DFT results

Ti3Hg (Pm-3n), in the unit cell of Ti3Ir; DFT (PBE); density of states within about 0.2 eV of the Fermi energy 0.760 states/eV per atom
NbSSe, two-dimensional (2D) nanosheet; DFT (PBE); density of states within about 0.2 eV of the Fermi energy 0.793 states/eV per atom
Pd3Ni3GeSi2 (P-6), biaxially strained by -1% in the (0001) plane; DFT (PBEsol); density of states within about 0.2 eV of the Fermi energy 0.256 states/eV per atom; E_strained − E_unstrained 1.292 meV/atom; mean in-plane stress σ∥ (positive = tensile) -1.299 GPa
B2 HfRu (Pm-3m); MS2; density of states within about 0.2 eV of the Fermi energy 0.195 states/eV per atom; avg. Fermi velocity vF 8.464 10⁵ m/s